crystal & symmetry & method & cohesive energy [eV per atom] \\
\hline
monoclinic Li2SO4·H2O & P21, #4 & r2SCAN & 4.24 \\